Simulation summary

With r2SCAN meta-GGA, we obtain for CdSr2N2 (I4/mmm, #139) a net magnetic moment of 0.00 μB per atom. Calculations on trifluorochlorosilane (SiClF3) (P2_1/c, #14) with r2SCAN+rVV10 yield a net magnetic moment of 0.00 μB per atom. Calculations on InPt4Sc2Lu (R-3m, #166) with r2SCAN meta-GGA yield a net magnetic moment of 0.00 μB per atom. Calculations on CrGaCdF5 (Pmmm, #47) with r2SCAN+U yield a net magnetic moment of 0.00 μB per atom. Calculations on Fe2HgOF5 (I-4m2, #119) with r2SCAN+U yield a net magnetic moment of 0.00 μB per atom. Calculations on germanium(II) iodide (GeI2) (Fd-3m, #227) with r2SCAN meta-GGA yield a net magnetic moment of 0.00 μB per atom. Calculations on SnCs2I4Br2 (Imm2, #44) with r2SCAN+rVV10 yield a net magnetic moment of 0.00 μB per atom. Calculations on AlGaMn4 (P4/mmm, #123) with DFT (PBEsol) yield a net magnetic moment of 0.00 μB per atom. With r2SCAN+rVV10, we obtain for CuGdLiBr5 (I-4, #82) a net magnetic moment of 0.00 μB per atom. With r2SCAN+rVV10, we obtain for Ba2HgPb (Fm-3m) a net magnetic moment of 0.00 μB per atom. Calculations on Rb3Y2CrO6 (C2/m) with r2SCAN meta-GGA (remark: the magnetic order is undecided) yield a net magnetic moment of 0.25 μB per atom. With r2SCAN meta-GGA, we obtain for Pt2ReW (Cmcm, #63) a net magnetic moment of 0.00 μB per atom. With DFT (PBEsol), we obtain for TlPtPa (F-43m, #216) a net magnetic moment of 0.00 μB per atom. Calculations on Ti4MoAl4 (I4/mmm) with r2SCAN meta-GGA yield a net magnetic moment of 0.00 μB per atom. Calculations on V5B10C2 (Amm2, #38) with r2SCAN meta-GGA yield a net magnetic moment of 0.00 μB per atom. With r2SCAN+U, we obtain for double perovskite BiCeBa2O6 (C2/m, #12) a net magnetic moment of 0.00 μB per atom.